Simulation summary

| Compound | Space group | Functional | Result |
|---|---|---|---|
| NdEr3S6 | P21/m | r2SCAN | rms displacement at 298 K (S, a) 0.085 Å; rms displacement at 298 K (S, b) 0.085 Å; rms displacement at 298 K (S, c) 0.084 Å |
| Cu2ZnSiS4 | Pmn21 | r2SCAN | rms displacement at 298 K (Cu, a) 0.119 Å; rms displacement at 298 K (Cu, b) 0.116 Å; rms displacement at 298 K (Cu, c) 0.108 Å; rms displacement at 298 K (Zn, a) 0.105 Å; rms displacement at 298 K (Zn, b) 0.105 Å; rms displacement at 298 K (Zn, c) 0.101 Å |
| cadmium indium selenide | I-42m, #121 | r2SCAN+rVV10 | rms displacement at 298 K (Cd, c) 0.130 Å; rms displacement at 298 K (Cd, perpendicular to c) 0.141 Å; rms displacement at 298 K (In, c) 0.126 Å; rms displacement at 298 K (In, perpendicular to c) 0.115 Å; rms displacement at 298 K (Se, c) 0.117 Å; rms displacement at 298 K (Se, perpendicular to c) 0.119 Å |
| Ag2ScInSe4 | I-4 | r2SCAN+rVV10 | rms displacement at 298 K (Se, c) 0.180 Å; rms displacement at 298 K (Se, perpendicular to c) 0.167 Å |
| Al2GeO4 | Ama2, #40 | r2SCAN | rms displacement at 298 K (O, a) 0.098 Å; rms displacement at 298 K (O, b) 0.103 Å; rms displacement at 298 K (O, c) 0.090 Å |
| DyPdPb | P-62m | r2SCAN | rms displacement at 298 K (Dy, c) 0.087 Å; rms displacement at 298 K (Dy, perpendicular to c) 0.095 Å; rms displacement at 298 K (Pd, c) 0.130 Å; rms displacement at 298 K (Pd, perpendicular to c) 0.093 Å; rms displacement at 298 K (Pb, c) 0.096 Å; rms displacement at 298 K (Pb, perpendicular to c) 0.084 Å |
| SrCa4P8 | C2/m, #12 | r2SCAN | rms displacement at 298 K (P, a) 0.084 Å; rms displacement at 298 K (P, b) 0.085 Å; rms displacement at 298 K (P, c) 0.087 Å |
| γ-FeO(OH) | Cmc21 | r2SCAN+U+rVV10 | rms displacement at 298 K (H, a) 0.147 Å; rms displacement at 298 K (H, b) 0.133 Å; rms displacement at 298 K (H, c) 0.134 Å |
| Rb3Ag3P2 | R-3m, #166 | r2SCAN+rVV10 | rms displacement at 298 K (Rb, c) 0.158 Å; rms displacement at 298 K (Rb, perpendicular to c) 0.168 Å; rms displacement at 298 K (Ag, c) 0.139 Å; rms displacement at 298 K (Ag, perpendicular to c) 0.134 Å; rms displacement at 298 K (P, c) 0.119 Å; rms displacement at 298 K (P, perpendicular to c) 0.137 Å |
| NiGaO3 | P-1, #2 | r2SCAN+U | rms displacement at 298 K (Ni, a) 0.053 Å; rms displacement at 298 K (Ni, b) 0.053 Å; rms displacement at 298 K (Ni, c) 0.053 Å; rms displacement at 298 K (Ga, a) 0.060 Å; rms displacement at 298 K (Ga, b) 0.059 Å; rms displacement at 298 K (Ga, c) 0.063 Å |
| Cu2MnInS4 | I-42m, #121 | r2SCAN | rms displacement at 298 K (S, c) 0.102 Å; rms displacement at 298 K (S, perpendicular to c) 0.104 Å |
| CaAl12Si4O27 | P-3 | r2SCAN | rms displacement at 298 K (Ca, c) 0.090 Å; rms displacement at 298 K (Ca, perpendicular to c) 0.109 Å; rms displacement at 298 K (Al, c) 0.056 Å; rms displacement at 298 K (Al, perpendicular to c) 0.055 Å; rms displacement at 298 K (Si, c) 0.051 Å; rms displacement at 298 K (Si, perpendicular to c) 0.050 Å |
| SrPtIn2 | Cmcm, #63 | r2SCAN | rms displacement at 298 K (Sr, a) 0.106 Å; rms displacement at 298 K (Sr, b) 0.096 Å; rms displacement at 298 K (Sr, c) 0.111 Å; rms displacement at 298 K (Pt, a) 0.089 Å; rms displacement at 298 K (Pt, b) 0.096 Å; rms displacement at 298 K (Pt, c) 0.090 Å |
| CrPSe4 | C2/m | r2SCAN+rVV10 | rms displacement at 298 K (Cr, a) 0.084 Å; rms displacement at 298 K (Cr, b) 0.091 Å; rms displacement at 298 K (Cr, c) 0.114 Å; rms displacement at 298 K (P, a) 0.083 Å; rms displacement at 298 K (P, b) 0.100 Å; rms displacement at 298 K (P, c) 0.112 Å |
| ZrRhP | Pnma, #62 | r2SCAN | rms displacement at 298 K (P, a) 0.064 Å; rms displacement at 298 K (P, b) 0.060 Å; rms displacement at 298 K (P, c) 0.064 Å |
| Ga2Al2GeO8 | C2/m, #12 | r2SCAN | rms displacement at 298 K (Ga, a) 0.060 Å; rms displacement at 298 K (Ga, b) 0.056 Å; rms displacement at 298 K (Ga, c) 0.059 Å; rms displacement at 298 K (Al, a) 0.060 Å; rms displacement at 298 K (Al, b) 0.055 Å; rms displacement at 298 K (Al, c) 0.060 Å |
| ordered Hf0.875Zr0.125O2 | P1, #1 | r2SCAN | rms displacement at 298 K (Hf, a) 0.053 Å; rms displacement at 298 K (Hf, b) 0.053 Å; rms displacement at 298 K (Hf, c) 0.052 Å; rms displacement at 298 K (Zr, a) 0.057 Å; rms displacement at 298 K (Zr, b) 0.052 Å; rms displacement at 298 K (Zr, c) 0.054 Å |
| CsBe4(BO3)3 | Pnma, #62 | r2SCAN | rms displacement at 298 K (Cs, a) 0.117 Å; rms displacement at 298 K (Cs, b) 0.129 Å; rms displacement at 298 K (Cs, c) 0.109 Å; rms displacement at 298 K (Be, a) 0.073 Å; rms displacement at 298 K (Be, b) 0.072 Å; rms displacement at 298 K (Be, c) 0.084 Å |
| CaTa2O6 | Pnma | r2SCAN | rms displacement at 298 K (Ca, a) 0.089 Å; rms displacement at 298 K (Ca, b) 0.077 Å; rms displacement at 298 K (Ca, c) 0.073 Å; rms displacement at 298 K (Ta, a) 0.057 Å; rms displacement at 298 K (Ta, b) 0.060 Å; rms displacement at 298 K (Ta, c) 0.060 Å |
| CuMgRhF6 | P42nm, #102 | r2SCAN | rms displacement at 298 K (Cu, c) 0.090 Å; rms displacement at 298 K (Cu, perpendicular to c) 0.111 Å; rms displacement at 298 K (Mg, c) 0.084 Å; rms displacement at 298 K (Mg, perpendicular to c) 0.092 Å; rms displacement at 298 K (Rh, c) 0.073 Å; rms displacement at 298 K (Rh, perpendicular to c) 0.078 Å |
| cesium manganese trichloride | R-3m, #166 | r2SCAN+U+rVV10 | rms displacement at 298 K (Cs, c) 0.171 Å; rms displacement at 298 K (Cs, perpendicular to c) 0.146 Å; rms displacement at 298 K (Mn, c) 0.110 Å; rms displacement at 298 K (Mn, perpendicular to c) 0.126 Å; rms displacement at 298 K (Cl, c) 0.141 Å; rms displacement at 298 K (Cl, perpendicular to c) 0.141 Å |
| Zr2Si | I4/mcm | r2SCAN | rms displacement at 298 K (Zr, c) 0.061 Å; rms displacement at 298 K (Zr, perpendicular to c) 0.061 Å; rms displacement at 298 K (Si, c) 0.070 Å; rms displacement at 298 K (Si, perpendicular to c) 0.066 Å |
| CaSO4·2H2O gypsum | - | r2SCAN+rVV10 | rms displacement at 298 K (Ca, a) 0.090 Å; rms displacement at 298 K (Ca, b) 0.107 Å; rms displacement at 298 K (Ca, c) 0.100 Å; rms displacement at 298 K (H, a) 0.224 Å; rms displacement at 298 K (H, b) 0.167 Å; rms displacement at 298 K (H, c) 0.177 Å |
| ZnSeO3 | P21/c | r2SCAN | rms displacement at 298 K (O, a) 0.124 Å; rms displacement at 298 K (O, b) 0.124 Å; rms displacement at 298 K (O, c) 0.118 Å |